Relaxed structures from a DFT study of interstitial O at the threading edge (a-type) dislocation in GaN (P63mc)

They can include metastable forms and reference structures, such as a clean host or a free molecule. Learned potentials proposed many of the starting structures, and made any amorphous part.

The defect in the dipole's cell (Ga340N340O, charge -2), relaxed in r2SCAN:
681
Lattice="27.1054 0 -0.0001 1.511 27.6512 -0.0001 0 0 10.3674" pbc="T T T"
Ga 19.521 1.545 0.001
Ga 16.192 1.605 0.002
Ga 22.857 1.597 0.002
Ga 12.824 1.766 0.003
Ga 26.245 1.753 0.003
Ga 2.554 1.939 0.004
Ga 9.428 1.949 0.004
Ga 5.996 2.126 0.001
Ga 17.883 4.288 0.001
Ga 21.161 4.277 0.001
Ga 14.596 4.382 0.001
Ga 24.463 4.352 0
Ga 4.121 4.738 0.005
Ga 7.868 4.755 0.007
Ga 19.523 7.013 0.001
Ga 22.718 7.036 0
Ga 16.336 7.074 0.001
Ga 25.908 7.147 -0.001
Ga 13.169 7.209 0
Ga 1.944 7.354 0.001
Ga 10.044 7.401 0.002
Ga 17.975 9.81 0.002
Ga 21.073 9.777 0
Ga 14.913 9.945 0.003
Ga 24.163 9.855 0.002
Ga 27.192 10.048 0.004
Ga 11.897 10.131 0.006
Ga 3.011 10.376 0.001
Ga 8.969 10.416 0.003
Ga 16.498 12.697 -0.001
Ga 13.503 12.898 0.003
Ga 1.442 13.06 0.002
Ga 10.528 13.124 0.006
Ga 4.45 13.266 0.005
Ga 7.514 13.286 0.006
Ga 15.079 15.667 0
Ga 26.979 15.772 -0.001
Ga 12.08 15.863 0.006
Ga 2.894 15.974 0.006
Ga 9.047 16.014 0.009
Ga 5.969 16.055 0.008
Ga 16.731 18.413 0.006
Ga 25.328 18.476 0.006
Ga 13.697 18.604 0.007
Ga 1.273 18.683 0.007
Ga 10.621 18.747 0.009
Ga 4.379 18.796 0.009
Ga 7.506 18.816 0.009
Ga 15.559 21.286 0.005
Ga 26.516 21.335 0.004
Ga 2.668 21.494 0.006
Ga 9.112 21.546 0.007
Ga 12.325 21.451 0.006
Ga 5.897 21.562 0.006
Ga 24.54 23.899 -0.001
Ga 14.143 24.075 0.001
Ga 27.951 24.102 0.002
Ga 4.2 24.249 0.003
Ga 10.806 24.232 0.003
Ga 7.506 24.291 0.004
Ga 19.349 26.48 0.002
Ga 22.717 26.483 0.002
Ga 15.945 26.653 0.003
Ga 26.137 26.66 0.003
Ga 2.443 26.846 0.004
Ga 12.555 26.84 0.004
Ga 5.835 27 0.003
Ga 9.176 26.998 0.003
N 19.574 18.098 1.847
N 22.484 18.118 1.848
N 17.976 9.813 1.947
N 21.077 9.777 1.944
N 14.905 9.95 1.95
N 24.17 9.857 1.945
N 27.212 10.051 1.946
N 3.036 10.375 1.93
N 8.942 10.417 1.932
N 5.989 10.649 1.908
N 19.524 12.558 1.931
N 22.574 12.58 1.93
N 16.5 12.699 1.939
N 25.584 12.771 1.936
N 13.506 12.912 1.948
N 1.438 13.065 1.94
N 10.531 13.133 1.944
N 4.439 13.291 1.936
N 7.526 13.312 1.937
N 21.036 15.289 1.907
N 18.041 15.426 1.917
N 24.026 15.471 1.916
N 15.076 15.681 1.942
N 26.98 15.781 1.939
N 12.082 15.878 1.947
N 2.891 15.989 1.943
N 9.056 16.03 1.947
N 5.971 16.067 1.947
N 16.684 18.438 1.938
N 25.371 18.498 1.936
N 13.673 18.62 1.947
N 1.295 18.696 1.945
N 18.568 21.152 1.881
N 23.485 21.177 1.879
N 15.459 21.306 1.941
N 26.612 21.35 1.94
N 19.521 1.527 1.966
N 16.192 1.586 1.969
N 22.858 1.574 1.968
N 12.816 1.749 1.968
N 26.253 1.731 1.968
N 2.563 1.918 1.971
N 9.42 1.933 1.972
N 5.995 2.097 1.978
N 17.882 4.276 1.963
N 21.164 4.262 1.963
N 24.472 4.335 1.964
N 14.587 4.37 1.965
N 0.73 4.498 1.968
N 11.243 4.537 1.969
N 4.168 4.712 1.976
N 7.818 4.731 1.978
N 19.524 7.007 1.956
N 22.732 7.029 1.956
N 16.323 7.072 1.958
N 25.954 7.143 1.958
N 13.121 7.21 1.961
N 2.092 7.36 1.957
N 9.893 7.413 1.959
N 5.211 7.797 1.958
N 6.78 7.808 1.959
N 11.877 10.142 1.951
N 4.389 18.803 1.951
N 7.509 18.822 1.953
N 10.615 18.758 1.952
N 2.703 21.494 1.952
N 9.105 21.546 1.957
N 12.291 21.457 1.953
N 5.906 21.56 1.957
N 21.032 23.628 1.98
N 17.496 23.882 1.965
N 24.577 23.899 1.964
N 14.118 24.071 1.961
N 27.976 24.092 1.96
N 4.21 24.236 1.963
N 10.798 24.222 1.964
N 7.507 24.28 1.964
N 19.348 26.455 1.972
N 22.718 26.456 1.972
N 15.933 26.639 1.967
N 26.15 26.641 1.967
N 2.452 26.825 1.966
N 12.547 26.824 1.967
N 5.835 26.98 1.97
N 9.177 26.98 1.97
Ga 21.036 17.113 2.544
Ga 17.852 0.658 2.594
Ga 21.192 0.657 2.594
Ga 14.473 0.821 2.596
Ga 24.585 0.82 2.596
Ga 0.889 1.006 2.597
Ga 11.085 1.007 2.597
Ga 4.309 1.179 2.595
Ga 7.68 1.18 2.595
Ga 16.22 3.431 2.595
Ga 19.521 3.371 2.595
Ga 22.829 3.417 2.595
Ga 12.884 3.587 2.597
Ga 26.183 3.565 2.596
Ga 2.482 3.755 2.601
Ga 9.5 3.772 2.601
Ga 5.995 3.973 2.602
Ga 17.91 6.118 2.595
Ga 21.134 6.104 2.595
Ga 14.688 6.214 2.596
Ga 24.371 6.175 2.595
Ga 0.526 6.333 2.595
Ga 11.451 6.377 2.596
Ga 3.816 6.534 2.597
Ga 8.176 6.555 2.6
Ga 19.52 8.849 2.595
Ga 16.403 8.915 2.597
Ga 22.648 8.87 2.595
Ga 25.755 8.982 2.598
Ga 13.325 9.055 2.6
Ga 1.699 9.187 2.601
Ga 10.292 9.246 2.603
Ga 4.61 9.554 2.597
Ga 7.378 9.57 2.597
Ga 21.057 11.614 2.589
Ga 17.98 11.652 2.592
Ga 24.13 11.695 2.592
Ga 14.946 11.798 2.595
Ga 27.15 11.898 2.594
Ga 11.947 11.997 2.598
Ga 3.006 12.199 2.598
Ga 8.973 12.24 2.599
Ga 5.987 12.406 2.599
Ga 19.51 14.388 2.58
Ga 22.576 14.409 2.579
Ga 16.501 14.543 2.588
Ga 25.578 14.613 2.587
Ga 13.525 14.766 2.595
Ga 1.436 14.901 2.595
Ga 10.529 14.968 2.599
Ga 4.446 15.098 2.6
Ga 7.507 15.119 2.601
Ga 18.073 17.264 2.588
Ga 23.996 17.309 2.59
Ga 15.131 17.536 2.595
Ga 26.934 17.625 2.596
Ga 12.112 17.719 2.598
Ga 2.863 17.814 2.599
Ga 5.953 17.89 2.6
Ga 9.05 17.855 2.6
Ga 19.896 19.929 2.577
Ga 22.162 19.95 2.577
Ga 16.972 20.269 2.606
Ga 25.091 20.322 2.604
Ga 1.136 20.524 2.588
Ga 13.839 20.457 2.588
Ga 4.318 20.632 2.593
Ga 10.679 20.591 2.593
Ga 7.503 20.653 2.595
Ga 19.147 22.872 2.603
Ga 22.92 22.895 2.601
Ga 15.749 23.115 2.588
Ga 26.332 23.154 2.588
Ga 2.572 23.318 2.591
Ga 12.424 23.284 2.591
Ga 5.868 23.391 2.593
Ga 9.141 23.378 2.593
Ga 21.032 25.513 2.593
Ga 17.597 25.704 2.592
Ga 24.476 25.718 2.592
Ga 14.202 25.898 2.593
Ga 27.891 25.916 2.593
Ga 4.171 26.071 2.594
Ga 7.506 26.12 2.594
Ga 10.834 26.06 2.594
N 19.553 19.757 4.39
N 22.518 19.784 4.389
N 17.913 6.123 4.549
N 21.128 6.11 4.548
N 14.711 6.214 4.549
N 24.348 6.18 4.547
N 0.448 6.325 4.545
N 11.533 6.364 4.547
N 3.562 6.493 4.526
N 8.437 6.513 4.528
N 19.516 8.838 4.539
N 16.403 8.901 4.541
N 22.643 8.858 4.539
N 13.338 9.035 4.542
N 25.741 8.966 4.538
N 1.665 9.163 4.536
N 10.332 9.221 4.539
N 4.54 9.537 4.509
N 7.453 9.554 4.51
N 17.968 11.625 4.531
N 21.056 11.588 4.528
N 24.14 11.668 4.53
N 14.929 11.767 4.537
N 27.166 11.868 4.534
N 11.939 11.971 4.541
N 3.007 12.188 4.529
N 8.977 12.23 4.531
N 5.99 12.367 4.519
N 19.499 14.343 4.511
N 22.589 14.365 4.511
N 16.467 14.494 4.525
N 25.615 14.566 4.524
N 13.504 14.737 4.539
N 1.454 14.881 4.533
N 10.516 14.951 4.539
N 4.458 15.076 4.534
N 7.499 15.097 4.535
N 21.037 17.038 4.465
N 18.016 17.174 4.509
N 24.054 17.221 4.51
N 15.106 17.506 4.536
N 26.958 17.602 4.533
N 12.094 17.7 4.543
N 2.879 17.799 4.54
N 9.04 17.841 4.543
N 5.956 17.879 4.542
N 16.847 20.283 4.539
N 25.219 20.345 4.537
N 1.192 20.525 4.54
N 13.782 20.454 4.542
N 4.337 20.633 4.546
N 10.657 20.588 4.547
N 7.501 20.653 4.548
N 17.847 0.69 4.561
N 21.196 0.691 4.561
N 14.468 0.856 4.559
N 24.589 0.86 4.559
N 0.892 1.044 4.561
N 11.081 1.04 4.561
N 4.316 1.217 4.566
N 7.674 1.216 4.566
N 19.52 3.391 4.556
N 22.828 3.44 4.556
N 16.219 3.451 4.557
N 12.889 3.605 4.558
N 26.178 3.589 4.557
N 2.471 3.774 4.565
N 9.512 3.787 4.566
N 5.996 4.035 4.578
N 19.154 22.931 4.571
N 22.917 22.957 4.569
N 15.732 23.158 4.557
N 26.351 23.204 4.556
N 2.583 23.346 4.555
N 12.411 23.307 4.556
N 5.871 23.41 4.555
N 9.136 23.395 4.555
N 21.033 25.553 4.566
N 17.591 25.748 4.559
N 24.482 25.767 4.558
N 14.192 25.94 4.557
N 27.9 25.964 4.556
N 4.179 26.107 4.559
N 7.506 26.147 4.559
N 10.825 26.092 4.56
Ga 4.885 7.715 5.092
Ga 7.111 7.73 5.095
Ga 19.597 18.111 5.125
Ga 22.458 18.139 5.124
Ga 16.715 18.437 5.149
Ga 25.339 18.502 5.148
Ga 19.521 1.542 5.185
Ga 16.193 1.603 5.185
Ga 22.856 1.595 5.185
Ga 12.822 1.769 5.187
Ga 26.246 1.756 5.187
Ga 2.556 1.942 5.188
Ga 9.427 1.952 5.188
Ga 5.996 2.129 5.185
Ga 17.884 4.287 5.185
Ga 21.161 4.275 5.184
Ga 14.596 4.381 5.184
Ga 24.462 4.351 5.183
Ga 0.708 4.51 5.182
Ga 11.265 4.545 5.183
Ga 4.122 4.739 5.189
Ga 7.867 4.756 5.19
Ga 19.523 7.011 5.184
Ga 22.718 7.034 5.184
Ga 16.336 7.073 5.184
Ga 25.908 7.146 5.183
Ga 13.168 7.207 5.184
Ga 1.945 7.352 5.184
Ga 10.044 7.401 5.186
Ga 17.975 9.807 5.185
Ga 21.073 9.775 5.184
Ga 14.91 9.938 5.187
Ga 24.163 9.852 5.185
Ga 27.195 10.041 5.188
Ga 11.897 10.13 5.189
Ga 3.011 10.375 5.184
Ga 8.969 10.415 5.186
Ga 5.99 10.574 5.175
Ga 19.521 12.55 5.178
Ga 22.577 12.572 5.178
Ga 16.49 12.682 5.183
Ga 25.594 12.756 5.182
Ga 13.502 12.895 5.185
Ga 1.443 13.058 5.184
Ga 10.527 13.123 5.189
Ga 4.451 13.265 5.188
Ga 7.514 13.285 5.19
Ga 21.038 15.288 5.151
Ga 18.032 15.4 5.171
Ga 24.038 15.447 5.171
Ga 15.076 15.666 5.177
Ga 26.981 15.771 5.176
Ga 12.077 15.862 5.188
Ga 2.897 15.973 5.188
Ga 9.045 16.013 5.192
Ga 5.97 16.054 5.191
Ga 13.679 18.61 5.185
Ga 1.29 18.689 5.185
Ga 10.612 18.748 5.191
Ga 4.387 18.797 5.191
Ga 7.506 18.816 5.192
Ga 18.631 21.081 5.184
Ga 23.434 21.113 5.181
Ga 15.423 21.316 5.189
Ga 26.651 21.367 5.188
Ga 2.716 21.502 5.187
Ga 9.1 21.55 5.19
Ga 12.275 21.46 5.188
Ga 5.908 21.566 5.19
Ga 21.034 23.628 5.199
Ga 17.509 23.892 5.188
Ga 24.566 23.915 5.187
Ga 14.122 24.097 5.186
Ga 27.972 24.124 5.186
Ga 10.797 24.24 5.187
Ga 4.209 24.258 5.187
Ga 7.506 24.296 5.188
Ga 19.35 26.469 5.181
Ga 22.716 26.472 5.181
Ga 15.94 26.66 5.187
Ga 26.143 26.667 5.187
Ga 12.549 26.849 5.188
Ga 2.449 26.855 5.188
Ga 5.837 27.005 5.187
Ga 9.174 27.002 5.187
O 21.017 20.938 6.997
N 17.882 4.278 7.147
N 21.164 4.264 7.146
N 24.473 4.337 7.148
N 14.587 4.372 7.149
N 19.524 7.008 7.14
N 22.733 7.03 7.14
N 16.323 7.072 7.142
N 25.954 7.144 7.142
N 13.121 7.211 7.144
N 2.093 7.361 7.141
N 9.892 7.413 7.143
N 5.211 7.797 7.142
N 6.78 7.808 7.143
N 17.977 9.813 7.13
N 21.077 9.777 7.128
N 14.905 9.95 7.135
N 24.17 9.857 7.129
N 11.877 10.142 7.134
N 27.212 10.051 7.13
N 3.036 10.374 7.113
N 8.942 10.416 7.115
N 5.989 10.649 7.092
N 19.525 12.558 7.114
N 22.573 12.58 7.114
N 16.5 12.698 7.125
N 25.584 12.771 7.123
N 13.506 12.91 7.131
N 1.438 13.063 7.123
N 10.531 13.132 7.128
N 4.44 13.29 7.12
N 7.526 13.311 7.121
N 21.036 15.291 7.077
N 18.042 15.421 7.107
N 24.025 15.468 7.106
N 15.074 15.676 7.124
N 26.981 15.777 7.12
N 12.081 15.876 7.131
N 2.892 15.987 7.127
N 9.055 16.029 7.131
N 5.972 16.066 7.13
N 19.581 18.104 7.066
N 22.473 18.13 7.065
N 16.667 18.432 7.104
N 25.386 18.494 7.102
N 13.663 18.622 7.131
N 1.304 18.697 7.129
N 4.393 18.803 7.135
N 7.509 18.823 7.137
N 10.611 18.759 7.136
N 18.404 21.162 7.125
N 23.644 21.191 7.124
N 15.386 21.323 7.143
N 26.683 21.368 7.142
N 2.726 21.498 7.14
N 9.099 21.548 7.142
N 12.266 21.461 7.141
N 5.912 21.562 7.142
N 24.579 23.908 7.149
N 14.113 24.079 7.148
N 27.982 24.1 7.147
N 4.212 24.239 7.148
N 10.795 24.226 7.148
N 7.507 24.283 7.149
N 19.521 1.532 7.151
N 16.19 1.591 7.151
N 22.861 1.579 7.151
N 26.254 1.733 7.151
N 12.816 1.751 7.152
N 2.564 1.92 7.155
N 9.42 1.934 7.155
N 5.995 2.098 7.162
N 0.731 4.499 7.151
N 11.242 4.537 7.153
N 4.169 4.713 7.16
N 7.818 4.731 7.162
N 21.035 23.695 7.163
N 17.497 23.888 7.15
N 19.344 26.47 7.154
N 22.723 26.471 7.154
N 15.933 26.642 7.152
N 26.151 26.645 7.151
N 2.453 26.828 7.151
N 12.545 26.827 7.151
N 5.835 26.982 7.154
N 9.177 26.981 7.154
Ga 21.036 17.091 7.73
Ga 18.048 17.253 7.74
Ga 24.018 17.299 7.738
Ga 19.708 19.903 7.664
Ga 22.345 19.929 7.664
Ga 19.188 22.857 7.741
Ga 22.887 22.888 7.743
Ga 17.848 0.667 7.776
Ga 21.195 0.667 7.776
Ga 14.473 0.823 7.779
Ga 24.586 0.823 7.779
Ga 0.89 1.008 7.782
Ga 11.084 1.009 7.782
Ga 4.309 1.18 7.779
Ga 7.68 1.181 7.779
Ga 16.218 3.434 7.779
Ga 19.521 3.374 7.778
Ga 22.83 3.42 7.778
Ga 12.883 3.588 7.78
Ga 26.184 3.567 7.78
Ga 2.482 3.756 7.785
Ga 9.5 3.773 7.785
Ga 5.995 3.973 7.786
Ga 17.91 6.12 7.779
Ga 21.134 6.105 7.779
Ga 14.688 6.215 7.78
Ga 24.372 6.177 7.779
Ga 0.526 6.334 7.779
Ga 11.451 6.377 7.78
Ga 3.817 6.534 7.781
Ga 8.176 6.555 7.784
Ga 19.52 8.849 7.779
Ga 16.403 8.915 7.781
Ga 22.648 8.87 7.779
Ga 25.755 8.982 7.782
Ga 13.325 9.055 7.784
Ga 1.699 9.187 7.785
Ga 10.292 9.246 7.787
Ga 4.61 9.554 7.78
Ga 7.378 9.57 7.781
Ga 21.057 11.613 7.773
Ga 17.981 11.651 7.776
Ga 24.129 11.694 7.775
Ga 14.946 11.798 7.78
Ga 27.15 11.898 7.779
Ga 11.947 11.996 7.781
Ga 3.006 12.198 7.781
Ga 8.973 12.239 7.783
Ga 5.988 12.406 7.783
Ga 19.514 14.385 7.761
Ga 22.571 14.406 7.761
Ga 16.498 14.54 7.772
Ga 25.581 14.611 7.771
Ga 13.523 14.763 7.777
Ga 1.437 14.899 7.776
Ga 10.528 14.967 7.782
Ga 4.447 15.097 7.784
Ga 7.507 15.118 7.785
Ga 15.12 17.529 7.767
Ga 26.944 17.619 7.766
Ga 12.106 17.716 7.78
Ga 2.868 17.812 7.78
Ga 5.954 17.889 7.783
Ga 9.048 17.854 7.783
Ga 16.86 20.261 7.772
Ga 25.2 20.316 7.771
Ga 1.175 20.523 7.783
Ga 13.798 20.456 7.783
Ga 4.33 20.631 7.782
Ga 10.667 20.59 7.782
Ga 7.503 20.652 7.782
Ga 15.753 23.124 7.767
Ga 26.331 23.165 7.768
Ga 2.574 23.322 7.775
Ga 12.422 23.287 7.775
Ga 5.869 23.393 7.778
Ga 9.14 23.38 7.778
Ga 21.033 25.549 7.77
Ga 17.601 25.705 7.774
Ga 24.473 25.722 7.775
Ga 14.201 25.902 7.778
Ga 27.892 25.92 7.778
Ga 4.172 26.073 7.779
Ga 7.506 26.122 7.779
Ga 10.833 26.061 7.779
N 21.039 17.004 9.64
N 20.237 19.849 9.611
N 21.822 19.863 9.611
N 17.845 0.696 9.745
N 21.198 0.697 9.745
N 14.471 0.851 9.744
N 24.587 0.854 9.743
N 0.889 1.037 9.745
N 11.084 1.034 9.746
N 19.52 3.394 9.74
N 22.829 3.441 9.74
N 16.218 3.452 9.741
N 12.889 3.603 9.742
N 26.177 3.587 9.741
N 2.47 3.771 9.749
N 9.513 3.784 9.75
N 17.913 6.124 9.733
N 21.128 6.111 9.732
N 14.711 6.215 9.733
N 24.348 6.181 9.731
N 0.447 6.325 9.729
N 11.534 6.364 9.731
N 3.561 6.493 9.71
N 8.438 6.513 9.712
N 19.516 8.84 9.723
N 16.403 8.903 9.725
N 22.643 8.861 9.722
N 13.341 9.039 9.726
N 25.741 8.968 9.722
N 1.662 9.166 9.72
N 10.333 9.222 9.723
N 4.539 9.538 9.693
N 7.453 9.554 9.694
N 17.968 11.629 9.714
N 21.056 11.593 9.712
N 24.14 11.672 9.713
N 14.937 11.778 9.721
N 27.159 11.879 9.719
N 11.941 11.973 9.725
N 3.005 12.19 9.712
N 8.978 12.231 9.715
N 5.989 12.369 9.703
N 19.499 14.347 9.693
N 22.589 14.369 9.693
N 16.488 14.523 9.71
N 25.594 14.595 9.709
N 13.511 14.741 9.722
N 1.449 14.885 9.716
N 10.519 14.953 9.723
N 4.456 15.078 9.718
N 7.5 15.099 9.719
N 18.072 17.244 9.67
N 24.001 17.29 9.669
N 15.134 17.511 9.716
N 26.933 17.607 9.713
N 12.108 17.703 9.727
N 2.866 17.802 9.724
N 9.044 17.844 9.728
N 5.952 17.881 9.727
N 17.089 20.238 9.722
N 24.978 20.295 9.721
N 13.873 20.447 9.738
N 28.209 20.519 9.736
N 4.309 20.633 9.735
N 10.687 20.588 9.736
N 7.502 20.654 9.735
N 19.211 22.93 9.724
N 22.86 22.954 9.723
N 15.771 23.132 9.738
N 26.311 23.176 9.737
N 2.567 23.337 9.739
N 12.428 23.298 9.739
N 5.867 23.406 9.739
N 9.14 23.392 9.74
N 17.602 25.737 9.744
N 24.471 25.755 9.744
N 14.202 25.925 9.743
N 27.89 25.947 9.743
N 4.175 26.1 9.744
N 7.506 26.142 9.743
N 10.829 26.085 9.744
N 4.314 1.214 9.75
N 7.675 1.213 9.75
N 5.996 4.033 9.762
N 21.033 25.58 9.753
Ga 4.884 7.715 10.276
Ga 7.11 7.73 10.279
Ga 19.651 18.091 10.33
Ga 22.411 18.112 10.331
Ga 0.708 4.51 10.366
Ga 11.266 4.544 10.366
Ga 5.99 10.575 10.359
Ga 19.519 12.552 10.364
Ga 22.579 12.574 10.364
Ga 25.586 12.771 10.366
Ga 21.038 15.265 10.357
Ga 18.054 15.432 10.356
Ga 24.016 15.479 10.356
Ga 18.843 21.1 10.353
Ga 23.218 21.126 10.351
Ga 21.032 23.678 10.365
Ga 17.535 23.877 10.365
